Simulation summary

triclinic Zr2MoO6 (space group P-1) was studied in r²SCAN+U, where its elastic constant (C24) equals -2.7 GPa, its elastic constant (C25) equals -5.3 GPa, its elastic constant (C26) equals -9.1 GPa, its elastic constant (C34) equals 41.8 GPa, its elastic constant (C35) equals 11.7 GPa and its elastic constant (C36) equals 2.3 GPa.

orthorhombic SrPtAuAl5 (space group Imm2) was studied in DFT-r2SCAN, where its nearest neighbours (Pt–Al) equals 2.39 Å, its nearest neighbours (Au–Al) equals 2.46 Å and its nearest neighbours (Sr–Au) equals 3.29 Å.

tetragonal NbCu3Zn2 (space group P4/mmm) was studied in DFT-r2SCAN, where its plasma frequency equals 6.57 eV, its rms Fermi velocity equals 7.29 ×10⁵ m/s, its resistivity times mean free path equals 8.88 ×10⁻¹⁶ Ω m², its lowest plasma frequency equals 4.77 eV, its highest plasma frequency equals 7.31 eV and its resistivity times mean free path along best axis equals 7.11 ×10⁻¹⁶ Ω m².

monoclinic BaNiAu11 (space group C2/m) was studied in DFT-r2SCAN, where its states at the Fermi level equals 0.32 per eV per atom.

tetragonal NaGa2I3 (space group I4/mmm) was studied in r²SCAN + spin-orbit coupling, where its valence spin splitting equals 0.00 meV, its valence spin splitting coefficient α equals 0.00 eV Å, its conduction spin splitting equals 0.00 meV and its conduction spin splitting coefficient α equals 0.00 eV Å.

Within DFT-r2SCAN, tetragonal Ca2Ir3CuSi4 (space group P-4m2) is found to have an interband ε2 (0.5 eV) of 86, an interband ε2 (0.75 eV) of 57, an interband ε2 (1 eV) of 47, an interband ε2 (1.25 eV) of 40, an interband ε2 (1.5 eV) of 25 and an interband ε2 (2 eV) of 10.

Within DFT-r2SCAN, tetragonal TiNiPdCu (space group I-4m2) is found to have a reflectance (450 nm) of 56 %, a reflectance (550 nm) of 57 %, a reflectance (633 nm) of 57 % and a reflectance (650 nm) of 58 %.

tetragonal Sr2Pd4Ga3Sb (space group P-4m2) was studied in DFT-r2SCAN, where its electrons per atom (filled shells, Sb 5s) equals 1.6, its band centre from the Fermi level (filled shells, Sb 5s) equals -9.78 eV, its electrons per atom (filled shells, Sb 5p) equals 3.6 and its band centre from the Fermi level (filled shells, Sb 5p) equals -3.39 eV.

tetragonal Li4Mg2HgTl (space group P-4m2) was studied in DFT-r2SCAN, where its reflectance (450 nm) equals 63 %, its reflectance (550 nm) equals 26 %, its reflectance (633 nm) equals 67 % and its reflectance (650 nm) equals 74 %.

rhombohedral TlHoF6 (space group R-3) was studied in DFT-r2SCAN, where its electron density of states mass equals 0.81 m_e, its effective density of conduction states at 300 K equals 1.8e+19 per cm³, its distance to the next conduction band equals 4.80 eV, its hole mass equals 1.7 m_e, its hole density of states mass equals 11 m_e and its effective density of valence states at 300 K equals 8.6e+20 per cm³.

Within DFT-r2SCAN, pyrochlore dysprosium stannate is found to have a distance to the next valence band of 0.00 eV.

Within r²SCAN+rVV10, Gd3NpO4Br4 (space group Amm2) is found to have an electron mass (along a) of 3.5 m_e, an electron mass (along b) of 3.8 m_e and an electron mass (along c) of 11 m_e.

Within DFT-r2SCAN, triclinic Ag5Zn2Ga2 (space group P-1) is found to have a bulk modulus of 87 GPa.

Rb3Au3Cl8 (space group C2/c) was studied in r²SCAN+rVV10, where its electron mass (at 18° from [101]) equals 0.24 m_e, its electron mass (at 5° from [10−1]) equals 5.0 m_e and its electron mass (along b) equals 11 m_e.

Within r²SCAN+rVV10, monoclinic selenium monosulfide (space group C2) is found to have an energy above hull of 56 meV/atom, a cohesive energy of 2.83 eV/atom and a density of 3.39 g/cm³. In the lab, SeS (phase not stated) shows a density of 3.2 g/cm³.

rhombohedral Yb2MgOsO6 (space group R-3) was studied in DFT-r2SCAN, where its magnetic moment equals 0.00 μB per atom.

Within DFT-r2SCAN, the 119Sn Mössbauer spectrum of CuInSn2 (space group R3m) is found to have a mean isomer shift against CaSnO3 or SnO2 of 2.35 mm/s.

Within r²SCAN+rVV10, triclinic C22H34I6N2Pd2 (space group P-1) is found to have a formation energy of -0.14 eV per atom.

Nd4Ga2O9 (space group P21/c) was studied in DFT-r2SCAN, where its elastic constant (C44) equals 56.4 GPa, its elastic constant (C55) equals 53.2 GPa, its elastic constant (C66) equals 54.9 GPa, its elastic constant (C15) equals 3.7 GPa, its elastic constant (C25) equals -3.1 GPa and its elastic constant (C35) equals 3.4 GPa.

orthorhombic CsAg2Br2Cl (space group Cmcm) was studied in r²SCAN+rVV10 shifted to the HSE06 gap, where its onset of direct absorption at 1 per μm equals 3.56 eV, its calculated onset above band gap equals 0.04 eV, its onset of direct absorption at 10 per μm equals 4.41 eV, its direct absorption at 589 nm equals 0.00 per μm and its efficiency of an ideal solar cell 0.5 μm thick by direct absorption equals 1.0 %.

orthorhombic Nb12Sn3As (space group Pmmm) was studied in DFT-r2SCAN, where its states at the Fermi level per eV per atom of its element (Nb 4d) equals 1.37, its states at the Fermi level per eV per atom of its element (Sn 5s) equals 0.033, its states at the Fermi level per eV per atom of its element (Sn 5p) equals 0.31, its states at the Fermi level per eV per atom of its element (As 4s) equals 0.031 and its states at the Fermi level per eV per atom of its element (As 4p) equals 0.16.

Within DFT-r2SCAN, monoclinic NbWMo (space group C2/m) is found to have a colour CIELAB (L*) of 80, a colour CIELAB (a*) of 3, a colour CIELAB (b*) of -1 and a colour CIELAB (C*) of 3.

YAuSnSeS2 (space group Cmcm) was studied in r²SCAN+rVV10, where its electron effective mass equals 0.36 electron masses.

Within DFT-HSE06, tetragonal Pd4Au3In (space group I4/mmm) is found to have a calculated band gap of 0.00 eV.